crystal	space group	functional	remark	result
ScNi$_2$Al$_5$	I4/mmm	r2SCAN	metallic, and in good metals electrons carry most of the heat	bulk/shear modulus ratio 1.42; longitudinal wave speed c$_L$ 7.29 km/s; shear sound velocity 4.39 km/s; mean sound speed 4.86 km/s; Debye temperature 593 K; minimum phonon thermal conductivity 1.5 W/(m K)
Sc$_2$Rh$_3$In	P$\bar{3}$m1	r2SCAN	-	PDOS(E$_F$) of scandium 3d orbitals per eV per atom of Sc 0.23; PDOS(E$_F$) of rhodium 4d orbitals per eV per atom of Rh 0.12; PDOS(E$_F$) of indium 5s orbitals per eV per atom of In 0.004; PDOS(E$_F$) of indium 5p orbitals per eV per atom of In 0.18
SrYb(CN$_2$)Br$_2$	Cm	r2SCAN shifted to the HSE06 gap	-	long-wavelength refractive index 1.88; high-frequency dielectric constant 3.52; real part of the complex refractive index at 589 nm 1.93; Δn (long-wavelength limit) 0.218; birefringence (λ = 589 nm) 0.236; Abbe number (ν$_d$) 17
orthorhombic nickel monosilicide	Pnma	r2SCAN	-	PDOS(E$_F$) of nickel 3d orbitals per eV per atom of Ni 0.25; PDOS(E$_F$) of silicon 3p orbitals per eV per atom of Si 0.17